First-principles data

[HSE06 hybrid DFT] BRuTa in Pmma, neutral Ru-site vacancy (VRu) (3-fold site), 36-atom cell, from the pure elements (remark: doubtful: it includes the strain energy of another functional's geometry): E_form = 2.8 eV
[PBEsol+D3] AlNaSe2(110) surface in I-42d, 4.7 Å film: EA = 2.6 eV
[HSE06 hybrid DFT] BaMgPF in P4/nmm, (101) surface, 7.8 Å film: specific surface energy = 0.7 J m⁻²
[PET-OMAD-S (machine-learned potential)] Si7C in I-42m, N substituting for C, 1 in 8: energy of substitution = -0.5 eV
[r2SCAN meta-GGA] Si4TiZr5 in P4/m: crystallographic density Dx = 5.620 g cm⁻³, average nearest-neighbor distance = 2.623 Å, a = 6.988 Å, unit-cell parameter c = 3.729 Å, average distance d_avg from Ti to the 4 nearest atoms = 2.743 Å, average distance d_avg from Zr to the 4 nearest atoms = 2.768 Å
[PET-OMat-S (machine-learned potential)] FeMnNi2 in P4/mmm (remark: doubtful: the cell and its end members may not have kept one structure): formation energy referenced to the P4/mmm phases of NiFe and NiMn = 33.90 meV/atom
[rev-vdW-DF2] MoS2Se2Ta in P2/m, ultrathin sheet, 2 layers: calculated band gap = 0.0 eV
[TASK] IrPS3Se in C2/m, ultrathin sheet, 2 layers: ionisation energy = 5.9 eV
[HSE06 hybrid DFT] CdCsKPb in Ama2: calculated largest energy gap near the Fermi level = 0.413 eV, calculated energy gap between occupied and unoccupied states = 0.413 eV
[DFT (PBEsol)] Ni5GeAs2 in Immm, (001) surface, 11.2 Å film: N(E) within ~0.2 eV of EF = 0.608 states/eV per atom
[optB88-vdW] NbV2C in Cmcm, (010) surface, 4.4 Å film: WF = 4.0 eV
[DFT (PBEsol)] SbSeU(100) surface in P4/nmm, 8.2 Å film: net spin moment = 0.8 μB/atom
[DFT (PBEsol)] TiMoB4 in P6/mmm, neutral Mo vacancy, 24-atom cell, from the pure elements: E_form = 1.2 eV
[mBEEF] C3Ge4Si7 in P1: N(E) within ~0.4 eV of EF = 0.058 states/eV per atom
[HSE06 hybrid DFT] Au2Cu3In in P-62m (remark: doubtful: it includes the strain energy of another functional's geometry): formation energy per atom = -0.1 eV per atom
[r2SCAN+rVV10] MnAuAg in I4mm, (110) surface, 7.1 Å film: specific surface energy = 1.3 J m⁻²
[AM05] CaNb2Ru3 in P4/mmm: N(E) within ~0.4 eV of EF = 0.642 states/eV per atom
[HSE06 hybrid DFT] WSi2C3 in Imm2, (100) surface, 6.1 Å film: calculated band gap = 0.0 eV
[MS-PBEl] STeY2(11-20) surface in R3m, 5.9 Å film: N(E) within ~0.2 eV of EF = 0.584 states/eV per atom
[r2SCAN meta-GGA] V2MoAu in P4/mmm, neutral V vacancy, 32-atom cell: mean outward displacement of first-shell atoms from the defect site = -0.048 Å, maximum atomic displacement in the host lattice = 0.080 Å
[r2SCAN meta-GGA] GeSSeSn(100) surface in Pmmn, 9.9 Å film (remark: doubtful): WF = 4.2 eV
[rVV10] SSe7Sn3Ti in P3m1, Sc-for-Ti substitution (ScTi), 1 in 4 (remark: doubtful: the moment doesn't fit the electron count, so bands are partly filled on this k-mesh): calculated energy gap between occupied and unoccupied states = 0.000 eV
[HSE06 hybrid DFT] Mg2Sc3Hf in P4/mmm, Cu substituting for Mg, 1 in 8: N(E) within ~0.4 eV of EF = 0.703 states/eV per atom
[DFT (PBEsol)] Ir3Sc2Ti2 in C2/m: cell volume per atom = 17 Å³/atom